[G0W0@r2SCAN (with r2SCAN's spin-orbit coupling added)] Li₆InN₃ (Pnma): theoretical spin-orbit-corrected G0W0 minimum direct gap = 2.97 eV, theoretical energy of the minimum direct gap above Eg in G₀W₀ with SO coupling = 0.00 eV